First-principles data

GGA-PBE run on ScVCl8 in P2, monoclinic, on the lattice of ScNbCl8 finished: m_e* = 3.02 m_e
PET-OMAD-S (machine-learned potential) run on ScTaInC in P63mc, hexagonal finished: lowest zone-center optical phonon frequency (negative if imaginary) = 49.16 cm⁻¹
GGA-PBE run on WCoAs8 in P-31c finished: cell parameter a = 6.655 Å, length of lattice vector c = 9.473 Å
GGA-PBE run on Pt2PdNiSi4 in Pm, at 5 GPa finished: mean atomic volume = 14.1 Å³ per atom